Calculated properties

- monoclinic ZrO2 (P21/c), C on O's site next to Cl on O's site, charge 0, spin 1/2, on the O site with 4 Zr at a mean 2.21 Å and the O site with 3 Zr at a mean 2.09 Å, about C1 symmetry, nucleus: Zr with 6 O at 2.03 to 2.22 Å and 1 Cl at 2.44 Å, 4.71 Å from the atom with the most spin: PBEsol on HSE06 geometries (remark: this charge is never the stable one; the sign means little, as η is near 1) e²qQ/h (⁹¹Zr) -23.0 MHz
- ordered Hf$_{0.5}$Zr$_{0.5}$O$_2$ (Pc), (C$_\text{O}$–Mg$_\text{Hf}$) defect complex, polar orthorhombic phase, Hf and Zr in alternate (001) planes, charge +1, spin 1/2, on the O site with 2 Hf and 1 Zr at a mean 2.11 Å, about C1 symmetry, nucleus: Zr with 7 O at 2.10 to 2.30 Å, 2.98 Å from the atom with the most spin: DFT-HSE06 (remark: this charge is never the stable one) e²qQ/h (⁹¹Zr) 24.9 MHz, electric field gradient asymmetry parameter 0.78, Voronoi spin population of the atom 0.013 electrons, local s-channel spin population (PAW-sphere projection) 0.004 electrons, spin-up minus spin-down p occupation in the atom's PAW sphere 0.001 electrons, atomic d spin population ρ$_d$ (PAW sphere) 0.009 electrons